DFT results

Ag2 Cu3 Ni1 Sn2 in Pm, uniaxially strained by -1.5% along [010] by PET-OMat-S (machine-learned potential) => total energy per atom referenced to zero strain 0.879 meV/atom, σ_uniaxial (tensile > 0) -1.145 GPa
ordered Si0.5Ge0.5 in P-6m2, (10-10) plane strained biaxially by -1.5% by PET-OMat-S (machine-learned potential) => total energy per atom referenced to zero strain 5.287 meV/atom, mean biaxial stress (tension positive) -2.600 GPa
Cu2ZnGeSe4 (copper zinc germanium selenide) in I-4, (001) plane strained biaxially by -2.25% by DFT-PBEsol => total energy per atom referenced to zero strain 5.831 meV/atom, mean biaxial stress (tension positive) -1.928 GPa
SnGeO4 in Cmmm, +1% biaxial strain in the (001) plane by rigid-ion Morse (force field) => total energy per atom referenced to zero strain 3.087 meV/atom, mean biaxial stress (tension positive) 4.580 GPa
SbFeO3 in R3m, +1.5% uniaxial strain along [0001], other dimensions held by SevenNet-l3i5 (machine-learned potential) => total energy per atom referenced to zero strain 0.974 meV/atom, σ_uniaxial (tensile > 0) 1.506 GPa
Ge1 Si1 Sn1 in P3m1, uniaxially strained by -1.2% along [0001] by GFN1-xTB (tight binding) => total energy per atom referenced to zero strain 1.115 meV/atom, σ_uniaxial (tensile > 0) -1.066 GPa
C5 Ti4 W1 in R-3m, +2% [0001] uniaxial strain, lateral dimensions fixed by GFN1-xTB (tight binding) => total energy per atom referenced to zero strain 5.025 meV/atom, σ_uniaxial (tensile > 0) 8.165 GPa
Au1 Ni7 in P4/mmm, (001) plane strained biaxially by -4.5% by EAM (force field) => total energy per atom referenced to zero strain 33.24 meV/atom, mean biaxial stress (tension positive) -11.10 GPa
ordered Sc0.875Al0.125N in C2/m, +1.5% [010] uniaxial strain, lateral dimensions fixed by MACE-MPA-0 (machine-learned potential) => total energy per atom referenced to zero strain 3.163 meV/atom, σ_uniaxial (tensile > 0) 5.958 GPa
ordered Sn0.25Ge0.25Si0.5O2 in Imm2, (001) plane strained biaxially by +1% by rigid-ion Morse (force field) => total energy per atom referenced to zero strain 2.474 meV/atom, mean biaxial stress (tension positive) 4.099 GPa
ZnHgI4 in P-4m2, -2.4% uniaxial strain along [100] by SevenNet-0+D3(BJ) (machine-learned potential) => total energy per atom referenced to zero strain 1.699 meV/atom, σ_uniaxial (tensile > 0) -0.599 GPa
ordered In0.5Ga0.5N in P-4m2, (001) plane strained biaxially by -1% by DFT-PBEsol => total energy per atom referenced to zero strain 1.834 meV/atom, mean biaxial stress (tension positive) -2.046 GPa
Fe1 Ge2 La1 Pt1 in I-4m2, (001) plane strained biaxially by +3% by MACE-MPA-0 (machine-learned potential) => total energy per atom referenced to zero strain 11.16 meV/atom, mean biaxial stress (tension positive) 3.073 GPa
Al1 In2 P3 in P3m1, under biaxial strain of +2% in the (11-20) plane, other dimensions fixed by GFN1-xTB (tight binding) => total energy per atom referenced to zero strain 9.237 meV/atom, mean biaxial stress (tension positive) 2.889 GPa
ordered Ga0.8Al0.2P in Cm, (001) plane strained biaxially by +2% by GFN1-xTB (tight binding) => total energy per atom referenced to zero strain 6.666 meV/atom, mean biaxial stress (tension positive) 2.345 GPa
titanium dioxide-B, uniaxially strained by +1% along [010] by DFT-PBE => total energy per atom referenced to zero strain 0.784 meV/atom, σ_uniaxial (tensile > 0) 2.229 GPa
ordered CsAl0.5Ga0.5S2 in C2, (001) plane strained biaxially by +1.2% by rev-vdW-DF2 => total energy per atom referenced to zero strain 0.842 meV/atom, mean biaxial stress (tension positive) 0.358 GPa
C1 N1 Zr2 in P4/mmm, (100) plane strained biaxially by +1.5% by PET-MAD-S 1.6 (machine-learned potential) => total energy per atom referenced to zero strain 7.991 meV/atom, mean biaxial stress (tension positive) 6.662 GPa
Pt1 Se4 Sn1, nanosheet, in-plane strain: +0.75%, biaxial by PET-MAD-S 1.6 (machine-learned potential) => total energy per atom referenced to zero strain 1.259 meV/atom, mean normal membrane stress (tension positive) 0.639 N/m
ZnCNi3 in Pm-3m, +3% biaxial strain in the (001) plane, other dimensions held by MACE-MPA-0 (machine-learned potential) => total energy per atom referenced to zero strain 23.33 meV/atom, mean biaxial stress (tension positive) 10.90 GPa
Co1 Ge4 Ni1 Pd2 in Pm, (001) plane strained biaxially by +1% by MACE-MPA-0 (machine-learned potential) => total energy per atom referenced to zero strain 1.564 meV/atom, mean biaxial stress (tension positive) 1.660 GPa
Al5 Zn2 in C2/m, (001) plane strained biaxially by -1.5% by DFT-PBE (remark: doubtful) => total energy per atom referenced to zero strain 2.105 meV/atom
NbP (niobium phosphide) in I41md, uniaxially strained by +1.6% along [110] by DFT-r2SCAN => total energy per atom referenced to zero strain 4.632 meV/atom, σ_uniaxial (tensile > 0) 5.701 GPa
ordered GaP0.6As0.4 in R3m, (0001) plane strained biaxially by -1.5% by DFT-PBE => total energy per atom referenced to zero strain 5.545 meV/atom, mean biaxial stress (tension positive) -2.648 GPa